DFT results

dissociation of MoF6* into MoF5* and F* on the Si-terminated (112) surface of tetragonal MoSi2 precovered with 14.5 F atoms/nm², 1.24 nm² surface supercell
functional: rev-vdW-DF2
remark: this method missed its lab check on clean surfaces' barriers; the layer has a lower arrangement that the search missed; the surface itself rearranges; counts from the reactant's rearranged layer; the top may be too high, as its layer is in a higher form than the reactant's; may include a further rebuilding of the surface; no saddle was found on the path; it binds differently on the clean surface; the clean surface's value is doubtful
change in energy of the proposed path's highest point on going from the clean to the covered surface, both measured from the gas: 1.81 eV